Calculated properties

LaPd4Zn7Ga (Cm), distant pair
functional: HSEsol
remark: doubtful: it includes the strain energy of another functional's geometry
interaction energy of the pair (negative for attraction): -0.006 eV

Nb4CuSi (P4/mcc), platinum substituting for copper (Pt_Cu), 1/4 substitution
functional: r²SCAN+SOC
substitution energy: -1.53 eV

ordered In0.25Ga0.75Sb (Pm), neutral antimony-on-indium antisite defect (Sb_In), 32-atom host supercell
functional: r2SCAN meta-GGA
mean outward shift of the defect site's first shell of neighbours: 0.128 Å
largest shift of a host atom: 0.176 Å

ordered Mg2Si0.5Ge0.5O4 (F-43m)
functional: HSE06 hybrid DFT
volume: 9.7 Å³ per atom